Calculated properties

formula	case	functional	remark	shortest Ru-Ru distance from the antisite atom [Å]	shortest Ru-Al distance from the antisite atom [Å]	Bader charge of the Ru antisite atom [e]	Hirshfeld magnetic moment of the Ru antisite atom [μB]	Voronoi volume of the Ru antisite atom [Å³]
Ru substituting for Al at the metastable form of the coincidence interface of RuAl(110) with O-terminated α-quartz SiO2(0001)	antisite at the most stable site, one per 1.26 nm², 10:6 coincidence cell, 0° rotation, SiO2 strained by 1.1% and -1%	DFT-r2SCAN	an idealized interface, with no sites tried inside the SiO2; the partner has distorted; the clean interface may be only metastable; the host has moments that may be an artifact; the interface was relaxed in a higher electronic state	2.46	3.01	0.04	0.09	14.3
ruthenium substituting for aluminum at the Σ7 (321)[-111] symmetric tilt grain boundary in CsCl-type RuAl	most stable site, 1 antisite per 1.00 nm²	DFT-r2SCAN	-	2.40	2.75	-0.27	0.00	13.0